First-principles data

* C2CuNi2 (#164): r²SCAN crystal density 7.41 g/cm3, decomposition energy ΔE_d (compound minus competing phases) 271 meV per atom, atomisation energy per atom 5.41 eV per atom, DOS(E_F) 0.38 per eV per atom
* Ga2IrO5 (P2/m): r2SCAN+rVV10 crystal density 7.73 g/cm3, decomposition energy ΔE_d (compound minus competing phases) 68 meV per atom, atomisation energy per atom 5.13 eV per atom, DOS(E_F) 0.13 per eV per atom
* HgLu2O6Si (#2): r2SCAN+rVV10 crystal density 8.77 g/cm3, decomposition energy ΔE_d (compound minus competing phases) 31 meV per atom, atomisation energy per atom 6.18 eV per atom
* Ga2O6Ru (#12): r²SCAN crystal density 5.19 g/cm3, decomposition energy ΔE_d (compound minus competing phases) 270 meV per atom, atomisation energy per atom 4.52 eV per atom
* Hf3Te5 (#166): r2SCAN+rVV10 crystal density 8.31 g/cm3, decomposition energy ΔE_d (compound minus competing phases) 111 meV per atom, atomisation energy per atom 4.90 eV per atom, DOS(E_F) 0.25 per eV per atom
* CoF6Nb (#148): r2SCAN+U+rVV10 crystal density 4.24 g/cm3, decomposition energy ΔE_d (compound minus competing phases) 46 meV per atom
* Pa2CuC2 (I4/mmm): r²SCAN crystal density 11.57 g/cm3, decomposition energy ΔE_d (compound minus competing phases) 72 meV per atom, atomisation energy per atom 6.76 eV per atom, DOS(E_F) 0.70 per eV per atom
* HfO6RuZn (#150): r2SCAN+rVV10 crystal density 7.32 g/cm3, decomposition energy ΔE_d (compound minus competing phases) 96 meV per atom, atomisation energy per atom 5.57 eV per atom, DOS(E_F) 0.35 per eV per atom
* InScSe3 (#166): r2SCAN+rVV10 crystal density 4.88 g/cm3, atomisation energy per atom 4.27 eV per atom, DOS(E_F) 0.058 per eV per atom
* N3NbSnSr (#33): r²SCAN crystal density 5.18 g/cm3, decomposition energy ΔE_d (compound minus competing phases) 105 meV per atom, atomisation energy per atom 5.09 eV per atom
* Fe2NiO6Si (#2): r2SCAN+U crystal density 4.66 g/cm3, decomposition energy ΔE_d (compound minus competing phases) 39 meV per atom
* O8Ti5 (#1): HSE crystal density 4.34 g/cm3, decomposition energy ΔE_d (compound minus competing phases) 176 meV per atom
* CdOI2 (P21/c): r2SCAN+rVV10 crystal density 5.61 g/cm3, decomposition energy ΔE_d (compound minus competing phases) 19 meV per atom, atomisation energy per atom 2.44 eV per atom
* Cr3SiV2 (#164): r²SCAN crystal density 6.26 g/cm3, decomposition energy ΔE_d (compound minus competing phases) 51 meV per atom, atomisation energy per atom 4.32 eV per atom, DOS(E_F) 0.36 per eV per atom
* CoGaSb2 (#6): r2SCAN+rVV10 crystal density 6.81 g/cm3, decomposition energy ΔE_d (compound minus competing phases) 114 meV per atom, atomisation energy per atom 3.47 eV per atom, DOS(E_F) 0.27 per eV per atom
* SnIr2O7 (C2221): r2SCAN+rVV10 crystal density 9.34 g/cm3, decomposition energy ΔE_d (compound minus competing phases) 81 meV per atom, atomisation energy per atom 4.96 eV per atom, DOS(E_F) 0.24 per eV per atom
* Ni8Ti3Zn5 (#221): GGA-PBEsol crystal density 8.14 g/cm3, decomposition energy ΔE_d (compound minus competing phases) 23 meV per atom, DOS(E_F) 0.78 per eV per atom
* ZrMnRu4Ga4 (P4/mmm): r²SCAN crystal density 9.49 g/cm3, decomposition energy ΔE_d (compound minus competing phases) 58 meV per atom, atomisation energy per atom 4.97 eV per atom, DOS(E_F) 0.29 per eV per atom
* CaRuSe5Si (#4): r²SCAN crystal density 4.94 g/cm3, decomposition energy ΔE_d (compound minus competing phases) 221 meV per atom, atomisation energy per atom 3.96 eV per atom
* GeO2 (#87): r²SCAN crystal density 5.10 g/cm3, decomposition energy ΔE_d (compound minus competing phases) 67 meV per atom, atomisation energy per atom 4.94 eV per atom; vs experimental value: GeO2 (phase not stated): density = 4.25 g/cm³; GeO2 (tetragonal, P42/mnm): cohesive energy = 4.9919 eV per atom (0 K)
* C2Ga2Mg (#174): r²SCAN crystal density 4.06 g/cm3, decomposition energy ΔE_d (compound minus competing phases) 37 meV per atom, atomisation energy per atom 4.58 eV per atom, DOS(E_F) 0.15 per eV per atom
* MoO7ScV (#62): r2SCAN+rVV10 crystal density 3.13 g/cm3, decomposition energy ΔE_d (compound minus competing phases) 48 meV per atom, atomisation energy per atom 6.21 eV per atom
* Ni4AlSi3 (P-6m2): r²SCAN crystal density 6.11 g/cm3, decomposition energy ΔE_d (compound minus competing phases) 63 meV per atom, atomisation energy per atom 4.99 eV per atom, DOS(E_F) 0.22 per eV per atom
* Nb2PdSn2 (#53): r²SCAN crystal density 8.92 g/cm3, decomposition energy ΔE_d (compound minus competing phases) 62 meV per atom, atomisation energy per atom 4.96 eV per atom, DOS(E_F) 0.62 per eV per atom
* F4Mo (#43): r2SCAN+U+rVV10 crystal density 4.27 g/cm3, decomposition energy ΔE_d (compound minus competing phases) 23 meV per atom
* BiNi2O6Sc (#146): r2SCAN+U crystal density 6.78 g/cm3, decomposition energy ΔE_d (compound minus competing phases) 54 meV per atom
* CoCuNiS4Sn (#8): r2SCAN+rVV10 crystal density 5.32 g/cm3, decomposition energy ΔE_d (compound minus competing phases) 90 meV per atom, atomisation energy per atom 4.14 eV per atom, DOS(E_F) 0.29 per eV per atom
* As2MgSi (#33): r2SCAN+rVV10 crystal density 3.60 g/cm3, decomposition energy ΔE_d (compound minus competing phases) -17 meV per atom, atomisation energy per atom 3.59 eV per atom
* InPtS4 (#143): r2SCAN+rVV10 crystal density 5.37 g/cm3, decomposition energy ΔE_d (compound minus competing phases) 43 meV per atom
* zincblende ClCu (#216): r²SCAN crystal density 4.28 g/cm3, decomposition energy ΔE_d (compound minus competing phases) 54 meV per atom, atomisation energy per atom 3.13 eV per atom; vs experimental value: density = 4.136 g/cm³ (nantokite, synthetic), cohesive energy = 142.7 kcal/mol
* O4RuTi (#14): r²SCAN crystal density 5.60 g/cm3, decomposition energy ΔE_d (compound minus competing phases) 42 meV per atom, atomisation energy per atom 5.94 eV per atom
* BaIn2Pt5 (#36): r²SCAN crystal density 13.44 g/cm3, decomposition energy ΔE_d (compound minus competing phases) 73 meV per atom, atomisation energy per atom 5.02 eV per atom, DOS(E_F) 0.45 per eV per atom